At the r²SCAN level, a film with its surfaces parallel to the (111) planes of TiCo3 (~8 Å thick, outermost Co replaced by Pt) shows a net magnetic moment μ of 0.41 μ_B/atom.
At the PBEsol level, the (11-20) facet of CoAgCu [No. 156] (film thickness 5.3 Å) (remark: not the ground state) shows a net magnetic moment μ of 0.58 μ_B/atom.